First-principles data

Calculations on a (110) slab of NaCaP (F-43m) (t_film = 9.5 Å) with DFT-PBEsol yield an electron affinity of 2.5 eV. With DFT-r2SCAN, we obtain for the (11-20) surface of Mg2CdZn2Se5 (R3m) (8.2 Å film) an electron affinity of 3.6 eV. Calculations on a (001) slab of ScAgTe2 (P-421m) (t_film = 18.2 Å) with DFT (LDA) yield an electron affinity of 4.6 eV. With sX-LDA, we obtain for the (11-20) surface of GaAl3AsSb3 (P3m1) (10.7 Å film) an electron affinity of 4.1 eV.